Computed values

* ilmenite LiNbO$_3$: PBEsol lowest zone-center optical phonon frequency (negative if imaginary) 169.0 cm^-1
* BaBr$_4$Sr$_3$Te$_2$ (Pm, monoclinic): r²SCAN0 (remark: doubtful: it includes the strain energy of another functional's geometry) ΔE$_{mix}$ vs. R$\bar{3}$m Sr$_2$TeBr$_2$ and R$\bar{3}$m Ba$_2$TeBr$_2$ 4.162 meV per atom
* CuMg$_4$Rh$_3$ (R$\bar{3}$m, rhombohedral): PBEsol (remark: without LO-TO splitting) highest Γ-point phonon frequency 322 cm^-1
* Cd4SeSPo2 (I-4): LDA E$_{form}$ -0.30 eV atom⁻¹
* CsTlGeCl5Br (Imm2): rev-vdW-DF2 G$_{VRH}$ 8.60 GPa, Young's modulus E in the Hill approximation 21.96 GPa, Poisson's ratio ν$_H$ in the Hill approximation 0.277, longitudinal wave velocity of the polycrystalline aggregate 2.557 km s⁻¹, aggregate shear-wave velocity V$_S$ 1.420 km s⁻¹
* Pb$_2$S$_2$Se$_3$Sn$_3$ (Imm2, orthorhombic): rev-vdW-DF2 (remark: doubtful: it includes the strain energy of another functional's geometry) ΔE$_{mix}$ vs. Immm Pb$_5$S$_2$Se$_3$ and Immm Sn$_5$S$_2$Se$_3$ 3.857 meV per atom
* NiPt$_3$Ta$_6$ (Amm2, orthorhombic), +1.5% biaxial strain parallel to (100): HSE06 calculated bandgap energy 0.00 eV
* Be$_2$MgS$_3$ (Cc, monoclinic): PBEsol volume 16.6 Å³/atom
* AgGa$_2$SbSe$_2$ (I$\bar{4}$m2, tetragonal): PBEsol (remark: without LO-TO splitting) highest Γ-point phonon frequency 240 cm^-1
* S$_2$SeTe$_3$Zn$_6$ (P1, triclinic): SevenNet-l3i5+D3(BJ) (machine-learned potential) E$_{form}$ -0.57 eV atom⁻¹
* AlNbO4 (Cmmm): TM E$_{form}$ -2.86 eV atom⁻¹
* Zn6S2TeSe3 (P1), +0.75% uniaxial strain along [001]: Stillinger-Weber (force field) E$_{strained}$ − E$_{unstrained}$ 0.354 meV per atom, tension-positive uniaxial stress 0.678 GPa
* ILi$_2$O$_6$Y (R$\bar{3}$, rhombohedral), at 12 gigapascals: r2SCAN volume 10.6 Å³/atom
* CdHgMn₂Te₄ (P3m1), using the CdHgZn₂Te₄ cell parameters: PBEsol magnetic moment 1.23 μB per atom
* NaCu4P3 (R-3m): HSE03 density of states N(E) averaged over approximately E$_F$ ± 0.2 eV 0.368 states/eV per atom
* Ag$_2$CuZn (P4mm, tetragonal): HSE06 lowest zone-center optical phonon frequency (negative if imaginary) 96.43 cm^-1
* Zr2N2Se (P63/mmc), at 12 GPa: r2SCAN lowest zone-center optical phonon frequency (negative if imaginary) 85.85 cm^-1
* Ag2In (Cmcm), +0.75% biaxial strain in the (001) plane: SevenNet-0 (machine-learned potential) volume 19.7 Å³/atom
* hexagonal perovskite Cl$_3$CsV: PBE0 (remark: not the ground state) magnetic moment 0.60 μB per atom
* C$_6$NbSi$_2$W$_3$ (P3m1, trigonal): PBEsol density of states N(E) averaged over approximately E$_F$ ± 0.4 eV 0.467 states/eV per atom, C$_{11}$ 326.0 GPa, C$_{12}$ 139.0 GPa, C$_{13}$ 186.5 GPa, C$_{33}$ 433.4 GPa, C$_{44}$ -4.33 GPa
* As$_4$BeCdSi$_2$ (I$\bar{4}$, tetragonal): HSE06 calculated bandgap energy 1.83 eV
* Al$_2$B$_3$N$_5$ (R3m, rhombohedral), at 20 gigapascals: PBEsol (remark: without LO-TO splitting) highest Γ-point phonon frequency 1272 cm^-1
* AsInSZn (R3m, rhombohedral): N12-SX calculated lowest direct band-gap energy E$_{dir}$ 1.036 eV
* NbGaF6 (P312): PBEsol E$_{form}$ -2.75 eV atom⁻¹